BaAgIn₂Ga (space group I4mm) | r²SCAN (remark: metallic, and in good metals electrons carry most of the heat) | bulk modulus divided by modulus of rigidity 1.75 | longitudinal elastic wave velocity (vl) 3.57 km s⁻¹ | vt 2.03 km s⁻¹ | mean sound velocity vm 2.26 km s⁻¹ | TD 227 K | glass limit of κ_lat 0.48 W/mK
LiCdBO₃ (space group P1̄) | r²SCAN | elastic stiffness constant C44 24.7 GPa | elastic stiffness constant C55 28.7 GPa | elastic stiffness constant C66 51.6 GPa | elastic stiffness constant C14 -3.3 GPa | elastic stiffness constant C15 13.3 GPa | elastic stiffness constant C16 -9.2 GPa
Ni₄PtSe₈ (space group C2/m) | r²SCAN | shortest Ni–Se distance 2.34 Å | shortest Pt–Se distance 2.56 Å
Pd6Cu5Ga (space group Cmmm) | r²SCAN | N(EF) 0.23 per eV per atom
NiScGaO₄ (space group Imma) | r²SCAN+U | shortest Ga–O distance 1.87 Å | shortest Ni–O distance 2.08 Å | shortest Sc–O distance 2.09 Å
Na₃LiPa₂Se₆ (space group C2/m) | r²SCAN+rVV10 | n-type DOS effective mass 12 mₑ | 300 K effective density of conduction-band states NC 1.1e+21 cm^-3 | energy distance to the next-lowest conduction band with the same spin orientation 0.00 eV | density-of-states mass md* for holes 31 mₑ | valence band effective density of states Nv at room temperature 4.3e+21 cm^-3 | energy separation to the next valence band of the same spin 1.84 eV
VW₇ (space group P4/mmm) | r²SCAN | unscreened free-electron (Drude) plasma energy 6.65 eV | minimum unscreened plasma energy over polarizations 6.55 eV | lowest plasmon energy ħω_pl 10.42 eV | −ε′/ε″ (633 nm) 0.04 | total solar absorptance of an opaque surface 38 % | visible light transmittance of a 10 nm film 19 %
CaCoGa₅ (space group P4/mmm) | r²SCAN | unscreened free-electron (Drude) plasma energy 4.81 eV | minimum unscreened plasma energy over polarizations 4.32 eV | lowest plasmon energy ħω_pl 14.40 eV | total solar absorptance of an opaque surface 37 % | visible light transmittance of a 10 nm film 12 % | spectral width of the hyperbolic regime 0.00 eV
TbCuGe (space group P63mc) | r²SCAN | real relative permittivity (n² − k²) at 633 nm -7.3 | imaginary part of the dielectric function at 633 nm 22
Sr₂PdZn₄Ge₃ (space group P4̄m2) | r²SCAN | lightness (L*) 77 | a* coordinate in CIELAB color space 1 | yellowness (b*) -5 | chroma (C*ab) 5
CeRu₂P₂ (space group I4/mmm) | r²SCAN | number of electrons in occupied 5d states per Ce atom 2.3 | Ce 5d-band center vs. EF (occupied states) -3.34 eV | number of electrons in occupied 4f states per Ce atom 1.1 | Ce 4f-band center vs. EF (occupied states) -0.67 eV | number of electrons in occupied 4d states per Ru atom 7.4 | Ru 4d-band center vs. EF (occupied states) -3.27 eV
MgNi₂IrO₆ (space group R3) | r²SCAN+U | energy above hull (E_hull) 37 meV atom⁻¹ | mass density 7.01 g/cm³ | formation energy with SOC -1.440 eV atom⁻¹